DFT-PBEsol predicts that a hafnium substitutional on niobium (Hf_{Nb}) (site 1 of 2) in orthorhombic Ti-Nb-Mo compound TiNb₃Mo₄ (space group Pmmm, No. 47) (16.7% Hf) (remark: doubtful) has a mean density of states in a window of roughly ±0.4 eV centred on EF of 0.987 states/eV per atom.
optB88-vdW gives a hexagonal calcium gold indium germanide Ca₃AuIn₃Ge₂(101̄0) slab (space group P6̄2m, No. 189) (19.0 Å film) (remark: doubtful: it includes the strain energy of another functional's geometry) a γ_surf of 0.9 J/m^2.
DFT-HSE06 gives a tetragonal silver copper tin telluride Ag₂CuSnTe₄(100) slab (space group I4̄2m, No. 121) (12.2 Å film) (remark: doubtful: it includes the strain energy of another functional's geometry) a γ_surf of 0.4 J/m^2.
DFT-r2SCAN predicts that triclinic manganese titanium selenide Mn₂TiSe₄ (space group P1̄, No. 2) has a length of lattice vector a of 3.733 angstrom, a b of 6.613 angstrom, a c-axis length of 6.957 angstrom, a density of 5.354 g/cm³, an average nearest-neighbor distance of 2.575 angstrom and a mean interatomic distance between titanium and its 6 nearest neighbouring atoms of 2.601 angstrom.
SCAN+rVV10 gives a tetragonal ordered Hf₁.₅Zr₀.₅Pd(110) slab (space group P4mm, No. 99) (4.6 Å film) a calculated band-gap energy of 0.0 eV.
MACE-MPA-0 (machine-learned potential) predicts that monoclinic Ni-Au-Sn compound Ni₄Au₂Sn₇ (space group C2/m, No. 12) has a cell volume per atom of 20 Å³ per atom.
HISS gives an orthorhombic V₃SiC(110) slab (space group Cmcm, No. 63) (8.6 Å film) a mean density of states in a window of roughly ±0.2 eV centred on EF of 0.433 states/eV per atom.
HISS gives a rhombohedral ordered Sn₀.₄Ge₀.₆Se₀.₄Te₀.₆(112̄0) slab (space group R3m, No. 160) (4.2 Å film) an ionization potential (IP) of 5.4 eV.
N12-SX gives tetragonal Sr-Ca-Ag compound SrCaAg (space group I4mm, No. 107) a mean density of states in a window of roughly ±0.2 eV centred on EF of 0.706 states/eV per atom and a ⟨vF⟩ of 5.595 10⁵ m/s.
vdW-DF3-opt1 predicts that a neutral vacancy on the tungsten sublattice (V_{W}) in tetragonal NbWGeSi₃ (space group P4mm, No. 99) (24-atom cell, from the pure elements) has an E_form of 3.4 eV.
DFT-HSE06 gives a tetragonal Nb-Mo-Al compound Nb₅Mo₄Al(110) slab (space group P4/mmm, No. 123) (6.9 Å film) a calculated band-gap energy of 0.0 eV.
DFT-PBEsol gives tetragonal V-Pt-Zn compound V₂Pt₃Zn (space group P4/mmm, No. 123) a B0 of 241 GPa.